DFT results

| Formula | Symmetry | Case | Method | Result | expt. |
|---|---|---|---|---|---|
| Nd2Pd3Sb4 | P6_3/mcm | - | r²SCAN+rVV10 | density 8.39 g/cm³; energy above competing phases 150 meV/atom; states at Fermi level 0.23 per eV per atom | - |
| Ca2MgMn2N2O2 | I4/mmm | - | DFT (r2SCAN) | density 4.03 g/cm³; energy above competing phases 240 meV/atom; cohesive energy 4.65 eV/atom | - |
| MoN4Ti4 | I4/m | - | DFT (r2SCAN) | density 6.10 g/cm³; energy above competing phases 98 meV/atom; cohesive energy 6.46 eV/atom; states at Fermi level 0.29 per eV per atom | - |
| RhS4V | Ima2 | - | r²SCAN+rVV10 | density 4.44 g/cm³; energy above competing phases 63 meV/atom; cohesive energy 4.62 eV/atom | - |
| Al2CaS6Ta | P6_3/mcm | - | DFT (r2SCAN) | density 3.59 g/cm³; energy above competing phases 135 meV/atom; cohesive energy 4.87 eV/atom; states at Fermi level 0.23 per eV per atom | - |
| BaLa2MnO6 | Cm | - | r²SCAN+U | density 5.89 g/cm³ | - |
| Y2ScN3 | Pnma | - | DFT (r2SCAN) | density 5.33 g/cm³; cohesive energy 6.27 eV/atom | - |
| N27Sc10Ti13 | C2/m | - | DFT (r2SCAN) | density 4.36 g/cm³; energy above competing phases 82 meV/atom; cohesive energy 6.43 eV/atom; states at Fermi level 0.12 per eV per atom | - |
| Ga2Sn3Sr | Pnma | - | DFT (r2SCAN) | density 5.81 g/cm³; energy above competing phases -11 meV/atom; cohesive energy 3.24 eV/atom | - |
| F7FeRe | P1 | - | r²SCAN+U+rVV10 | density 5.75 g/cm³; energy above competing phases 64 meV/atom | - |
| AlO4W | C2/m | - | r²SCAN+U | density 7.67 g/cm³; energy above competing phases -18 meV/atom | density = 7.69 g/cm³ (single crystal) |
| SiSb4 | P21/m | no spin | r²SCAN+rVV10 | density 5.77 g/cm³; cohesive energy 3.15 eV/atom; states at Fermi level 0.075 per eV per atom | - |